Within r2SCAN+rVV10, amorphous Si55P30K15 oxide (remark: a learned potential made the glass; the cells have voids) is found to have a mean Born charge (K) of 1.20 e, a mean Born charge (O) of -1.54 e, a mean Born charge (P) of 3.30 e and a mean Born charge (Si) of 3.24 e. amorphous hafnium lanthanum zirconium oxynitride (La/(Hf+La+Zr) = 0.39, Zr/(Hf+La+Zr) = 0.11, N/(N+O) = 0.13) was studied in r2SCAN+rVV10 (remark: a learned potential made the glass), where its mean Born charge (Hf) equals 4.73 e, its mean Born charge (La) equals 4.24 e, its mean Born charge (N) equals -3.16 e, its mean Born charge (O) equals -2.62 e and its mean Born charge (Zr) equals 4.82 e. Within r2SCAN+rVV10, amorphous Si15Sb9Te76 (remark: a learned potential made the glass) is found to have a mean Born charge (Sb) of 2.81 e, a mean Born charge (Si) of 2.03 e and a mean Born charge (Te) of -0.72 e. Within r2SCAN+rVV10, amorphous Si0.57Y0.27Al0.16O1.785 (remark: a learned potential made the glass) is found to have a mean Born charge (Al) of 2.78 e, a mean Born charge (O) of -1.81 e, a mean Born charge (Si) of 3.21 e and a mean Born charge (Y) of 3.59 e. Within r2SCAN+rVV10, amorphous Si0.57K0.3B0.13O1.485 (remark: a learned potential made the glass) is found to have a mean Born charge (B) of 1.99 e, a mean Born charge (K) of 1.16 e, a mean Born charge (O) of -1.58 e and a mean Born charge (Si) of 3.04 e. amorphous silicon zirconium oxynitride (Zr/(Si+Zr) = 0.1, N/(N+O) = 0.42) was studied in r2SCAN+rVV10 (remark: a learned potential made the glass), where its mean Born charge (N) equals -2.27 e, its mean Born charge (O) equals -1.91 e, its mean Born charge (Si) equals 3.29 e and its mean Born charge (Zr) equals 4.40 e. amorphous Zn0.5Si0.3W0.2O1.7 was studied in r2SCAN+rVV10 (remark: a learned potential made the glass), where its mean Born charge (O) equals -1.76 e, its mean Born charge (Si) equals 3.29 e, its mean Born charge (W) equals 4.56 e and its mean Born charge (Zn) equals 2.20 e. Within r2SCAN+rVV10, amorphous Hf52Nb23Al14La11 oxide (remark: a learned potential made the glass) is found to have a mean Born charge (Al) of 3.13 e, a mean Born charge (Hf) of 4.98 e, a mean Born charge (La) of 4.38 e, a mean Born charge (Nb) of 5.67 e and a mean Born charge (O) of -2.42 e. Within r2SCAN+rVV10, amorphous Ge0.31Te0.37Se0.32 (remark: a learned potential made the glass) is found to have a mean Born charge (Ge) of 2.23 e, a mean Born charge (Se) of -1.57 e and a mean Born charge (Te) of -0.53 e. amorphous La0.63Nb0.37O1.87 was studied in r2SCAN+rVV10 (remark: a learned potential made the glass), where its mean Born charge (La) equals 4.27 e, its mean Born charge (Nb) equals 5.44 e and its mean Born charge (O) equals -2.51 e. Within r2SCAN+rVV10, amorphous Sb24Ge18S58 (remark: a learned potential made the glass) is found to have a mean Born charge (Ge) of 2.51 e, a mean Born charge (S) of -1.79 e and a mean Born charge (Sb) of 2.43 e. Within r2SCAN+rVV10, amorphous In0.64Sn0.24Ga0.12Ox (remark: a learned potential made the glass) is found to have a mean Born charge (Ga) of 2.94 e, a mean Born charge (In) of 3.30 e, a mean Born charge (O) of -2.11 e and a mean Born charge (Sn) of 4.01 e.